Cs2ThAu2Se4 (space group C2/m) was studied in DFT (PBEsol), where its Debye temperature ΘD from the average sound velocity equals 118.4 K.
AgAlTe2O8 (space group C2/m) was studied in DFT (PBEsol), where its Debye temperature ΘD from the average sound velocity equals 270.6 K and its hole effective mass mh* harmonically averaged over directions equals 2.678 mₑ.
tetragonal RbCdP (space group P4/nmm) was studied in DFT (PBEsol), where its Debye temperature ΘD from the average sound velocity equals 211.5 K.
orthorhombic ZrSiC2 (space group Pmn21) was studied in DFT (PBEsol), where its Debye temperature ΘD from the average sound velocity equals 750.7 K.
Within DFT (r2SCAN), orthorhombic BaLaPd6Au4 (space group Immm) is found to have a Debye temperature ΘD from the average sound velocity of 243.9 K.
orthorhombic CdZn3S2Se2 (space group Amm2) was studied in DFT (PBEsol), where its Debye temperature ΘD from the average sound velocity equals 270.8 K.
cubic V2MoFe (space group F-43m) was studied in DFT (PBEsol), where its Debye temperature ΘD from the average sound velocity equals 489.1 K.
ZnAg2TiS4 (space group I-4) was studied in DFT (PBEsol), where its Debye temperature ΘD from the average sound velocity equals 215.4 K.
Within DFT (PBEsol), tetragonal Ti2PtAg (space group P4/mmm) is found to have a Debye temperature ΘD from the average sound velocity of 317.6 K.
Within DFT (PBEsol), Ti2NSb (space group R3m) is found to have a Debye temperature ΘD from the average sound velocity of 446.9 K.
tetragonal Al8Cu3Ir (space group P422) was studied in PET-OMAD-S (machine-learned potential), where its Debye temperature ΘD from the average sound velocity equals 286.1 K.
trigonal CoCuSn2 (space group P-3m1) was studied in DFT (PBEsol), where its Debye temperature ΘD from the average sound velocity equals 302.5 K.
monoclinic Zn2Sn2PAs3 (space group C2) was studied in DFT (PBEsol), where its Debye temperature ΘD from the average sound velocity equals 290.5 K.
Within PET-OMAD-S (machine-learned potential), hexagonal VWN2 (space group P-62m) is found to have a Debye temperature ΘD from the average sound velocity of 640.8 K.
Within BEEF-vdW, VRuCo2 (space group P4/mmm) is found to have a Debye temperature ΘD from the average sound velocity of 545.5 K.
tetragonal Al2SSe2 (space group I41md) was studied in PET-OMAD-S+D3(BJ) (machine-learned potential), where its Debye temperature ΘD from the average sound velocity equals 262.6 K.
rhombohedral MgZn2Al2O6 (space group R3m) was studied in DFT (PBEsol), where its Debye temperature ΘD from the average sound velocity equals 543.3 K.
Within vdW-DF2, rhombohedral LiAuH2 (space group R-3m) is found to have a Debye temperature ΘD from the average sound velocity of 209.7 K.
Within DFT (PBEsol), Sc3In3Ga2N8 (space group P2/m) is found to have a Debye temperature ΘD from the average sound velocity of 578.3 K.
Within hybrid DFT (HSE06), tetragonal CdYSn2 (space group P4/mmm) is found to have a Debye temperature ΘD from the average sound velocity of 198.1 K.
Li2Mg2SbBi (space group P4mm) was studied in DFT (PBEsol), where its Debye temperature ΘD from the average sound velocity equals 207.0 K.
Hg2Pd3 (space group C2/m) was studied in DFT (r2SCAN), where its Debye temperature ΘD from the average sound velocity equals 193.3 K.
Within DFT (PBEsol), tetragonal Mo2IrRh (space group P4/mmm) is found to have a Debye temperature ΘD from the average sound velocity of 486.4 K.
Within DFT (PBEsol), monoclinic ordered Sc0.5In0.5N (space group Cm) is found to have a Debye temperature ΘD from the average sound velocity of 381.5 K.